DFT results

1. PbTa2O6 (C2/c): DFT (r2SCAN) V/N 13.2 Å³ per atom
2. CuAu-ordered GaSb0.5As0.5: r2SCAN+rVV10 formation energy from the elements -0.29 eV per atom
3. Zn2GaGeI3 (Pmm2): DFT (r2SCAN) lowest hole effective mass in any crystal direction 0.16 m₀, m*_DOS,h 1.39 m₀, VB1–VB2 splitting at the VBM 0.80 eV, smallest energy separation to the next band among states near the valence band maximum 0.25 eV, energy separation between the VBM and the opposite-spin valence band edge 0.00 eV
4. MgB2C2 (Cmce, no. 64), (001) surface plane: DFT (r2SCAN) (remark: may be polar) E_surf 1.62 J/m2
5. zinc-blende aluminum phosphide: DFT (r2SCAN) theoretical E_g (direct) 3.91 eV; vs experiment: smallest direct gap = 3.6 eV (298 K, at zone centre)
6. NdPrTe2 (R3m, no. 160): r2SCAN+rVV10 D_calc 6.95 g/cm^3, formation energy with respect to competing phases 1 meV per atom, density of states at the Fermi level 0.31 per eV per atom
7. Mn2PtO6 (Pnnm): r2SCAN+U V/N 9.8 Å³ per atom
8. Pd2Ba3 (P-3m1, no. 164): DFT (r2SCAN) bulk modulus B_0 16 GPa
9. yttrium oxytungstate (P212121, no. 19): DFT (r2SCAN) largest eigenvalue of κ_lat (r2SCAN, phonon BTE, T = 300 K) 3.39 W m-1 K-1, r2SCAN lattice thermal conductivity to linear CTE ratio κ_L/α at 300 K 0.50 MW/m
10. BaPtSe3 (P63/mmc): r2SCAN+rVV10 net magnetization 0.00 μ_B/atom
11. Hf2Te (C2/m), (001) surface: DFT (r2SCAN) E_surf 0.61 J/m2
12. strontium metatantalate (Pnma, no. 62): G₀W₀@r2SCAN, with spin-orbit coupling where it matters, at 300 K n-type DOS effective mass m_d* at the G₀W₀ level 1.41 m₀
13. Mn3VTa2 (P-3m1, no. 164), (10-10) surface plane, spin-restricted: DFT (r2SCAN) electron work function 4.20 eV
14. ordered PbHf0.75Ti0.25O3 (Pc, no. 7): DFT (r2SCAN) shear modulus G 60 GPa, elastic modulus 156 GPa
15. Hf3Cs2Ge3TeO16 (Cm, no. 8): r2SCANh V/N 22.0 Å³ per atom
16. MoBO3 (R-3c): hybrid DFT (HSE06) max. atomic moment 1.77 Bohr magnetons, saturation magnetization 0.00 T, energy gain of the FM state over the most stable alternative spin configuration -27 meV per magnetic atom
17. TlKSe (Pbcm, no. 57): at 0 K, the Pockels tensor largest linear electro-optic coefficient at constant strain 0.00 pm/V, clamped n³r/ε in the optimal direction (ε parallel to the applied field) 0.00 pm/V, highest clamped EO figure of merit n³r 0.00 pm/V
18. Cu2Sb2Se3 (P21/m, no. 11): r2SCAN+rVV10 formation energy from the elements -0.18 eV per atom
19. AcAs (Fm-3m, no. 225), temperature: 300, bands: hse06, carriers: electrons, doping: 19: r2SCAN's bands fitted to HSE06's (with spin-orbit coupling) band gap used in the calculation (HSE06 with spin-orbit coupling) 0.26 eV
20. Ga2PSe (P42/m, no. 84): r2SCAN+rVV10 D_calc 4.33 g/cm^3, E_coh 3.56 eV per atom
21. Mg15CoO16 (P4/mmm): r2SCAN+U thermal-conductivity-weighted median phonon mean free path Λ_50 at 300 K (Boltzmann transport, r2SCAN with Hubbard U) 178.5 nm, relative weight of four-phonon processes in the scattering of heat-conducting phonons at 300 K (r2SCAN+U Boltzmann transport) 5.0 %, enhancement of lattice thermal conductivity by isotopic purification at 300 K (r2SCAN+U) 5.5 %
22. ordered Mg0.5Cd0.5SiAs2 (I-4, no. 82), (100) surface plane: DFT (r2SCAN) E_surf 0.92 J/m2
23. Mg3VS4 (Pm-3m), temperature: 300, grain: 20: r2SCAN+rVV10 four-phonon contribution to the total scattering rate of heat-carrying phonons at 300 K (BTE, r2SCAN) 13.2 %, phonon mean-free-path at a normalised accumulated thermal conductivity of 0.5 at 300 K (Peierls–Boltzmann equation, r²SCAN) 73.7 nm
24. L12 NiFe3: revTPSS net magnetization 2.07 μ_B/atom
25. PtIr2 (P-3m1, no. 164): DFT (r2SCAN) D_calc 22.03 g/cm^3, formation energy with respect to competing phases 47 meV per atom, E_coh 6.57 eV per atom, density of states at the Fermi level 1.11 per eV per atom
26. Y4O4S3 (Amm2, no. 38): DFT (r2SCAN) bulk modulus B_0 102 GPa
27. BiGa2O4 (I41/amd), (101) surface: DFT (r2SCAN) E_surf 0.82 J/m2
28. Al2AgTlSi2O8 (R3, no. 146), temperature: 300: DFT (r2SCAN) lattice thermal conductivity along the most conductive direction at 300 K (r2SCAN) 1.10 W m-1 K-1, isotope-pure κ_ph at T = 300 K, averaged over directions (BTE, r2SCAN) 1.10 W m-1 K-1, four-phonon contribution to the total scattering rate of heat-carrying phonons at 300 K (BTE, r2SCAN) 22.8 %, phonon mean-free-path at a normalised accumulated thermal conductivity of 0.5 at 300 K (Peierls–Boltzmann equation, r²SCAN) 5.4 nm, lattice thermal conductivity along the a axis at 300 K from the Boltzmann transport equation with r2SCAN 1.10 W m-1 K-1, b-axis κ_l at T = 300 K obtained by solving the BTE with the r²SCAN functional 1.10 W m-1 K-1
29. KNaAu4 (F-43m): r2SCAN, for the best-conducting or the mean polarisation (remark: above a zero of ε1 at 1.07 eV that is too damped to count) lowest plasmon resonance energy (max-conductivity or avg. polarization) 2.43 eV
30. GaNiScLi (F-43m, no. 216): DFT (r2SCAN) net magnetization 0.00 μ_B/atom
31. Al4As2S3 (C2, no. 5): DFT (r2SCAN) formation energy from the elements -0.94 eV per atom
32. ordered Ag3Sn1.5Ge1.5Si2P6 (Cm, no. 8), (011) surface plane: r2SCAN+rVV10 (remark: may be polar) E_surf 1.03 J/m2